| compound | space group | case | theory | remark | surface energy γ [J m⁻²] |
|---|---|---|---|---|---|
| Ru₃CoAl₄ | I4/mmm | (100)-oriented surface, 10.4 Å film | r²SCAN+rVV10 | - | 2.77 |
| ScAg₂Zn | P4mm | (110)-oriented surface, 11.7 Å film | N12 | doubtful: it includes the strain energy of another functional's geometry | 1.07 |
| FrICl₂ | R-3m | (10-10)-oriented surface, 10.9 Å film | PET-MAD-S 1.6+D3(BJ) (machine-learned potential) | - | 0.28 |
| distrontium cerate | Pbam | (100)-oriented surface, 9.1 Å film | HSE06 | - | 1.13 |
| Ag5Al2 | R-3m | (10-11) surface, 12.5 Å film | SevenNet-0 (machine-learned potential) | - | 0.77 |
| Mg2BN2Br | C2/c | (001) surface, 12.2 Å film | PET-MAD-S 1.6 (machine-learned potential) | - | 0.56 |
| Au8ZnAl2 | P-1 | (001) surface, 6.6 Å film | PET-OMAD-S (machine-learned potential) | - | 0.89 |
| MgCd₂Hg₂Te₅ | R3m | (11-20)-oriented surface, 9.2 Å film | MS1 | doubtful: it includes the strain energy of another functional's geometry | 0.21 |
| BaPdInSn₂ | I4mm | (100)-oriented surface, 7.3 Å film | MACE-MPA-0 (machine-learned potential) | - | 0.53 |
| Rb₂Cu₂ZrS₄ | C2/m | (010)-oriented surface, 5.7 Å film | PBEsol | - | 0.60 |
| Hg2Zn3Se3Te2 | R3m | (11-20) surface, 8.5 Å film | MACE-MPA-0 (machine-learned potential) | - | 0.11 |
| SrGaSiH | P3m1 | (11-20)-oriented surface, 6.2 Å film | LDA | doubtful: it includes the strain energy of another functional's geometry | 1.07 |